DFT results

With r²SCAN, we obtain for Cs₂ThCl₄IBr (space group Cm) an average Br nearest-neighbor distance of 2.861 Å and an average I nearest-neighbor distance of 3.114 Å.